Computed values

Compound & System & Theory & Remark & Total electron-impact ionization cross section at 8 eV [Å²] & Total electron-impact ionization cross section at 10 eV [Å²] & Total electron-impact ionization cross section at 12 eV [Å²] & Total electron-impact ionization cross section at 15 eV [Å²] & Total electron-impact ionization cross section at 20 eV [Å²] & Total electron-impact ionization cross section at 30 eV [Å²] \\
\hline
gaseous La(OH) & name: hydroxolanthanum & binary-encounter-Bethe (BEB) theory on G0W0 levels//ωB97X-D3(BJ) & not checked against measurements & 3.07 & 4.76 & 5.94 & 7.36 & 8.80 & 9.95 \\